At the PBEsol on HSE06 geometries level, Ag(Ti) in rutile TiO₂ (charge 0, spin 1/2, about D2h symmetry, nucleus: Ag with 6 O at 2.00 to 2.09 Å, part of the defect and with the most spin) (remark: transition-metal guests' couplings missed their lab check; this charge is never the stable one; the orbital term is left out, and may be large) shows an anisotropic ¹⁰⁷Ag hyperfine constant b (A∥ = a + 2b) of -23.2 MHz.

At the DD-PBE0 on HSE06 geometries level, Ag(Al) in AlN (charge -1, spin 1/2, about C3v symmetry, nucleus: Ag with 4 N at 2.14 to 2.18 Å, part of the defect, 2.14 Å from the atom with the most spin) (remark: transition-metal guests' couplings missed their lab check; the orbital term is left out, and may be large) shows an anisotropic ¹⁰⁷Ag hyperfine constant b (A∥ = a + 2b) of -28.4 MHz.